| Crystal | Case | Functional | Ionization potential [eV] |
|---|---|---|---|
| PbHgTe2 | 2D sheet | rev-vdW-DF2 | 5.4 |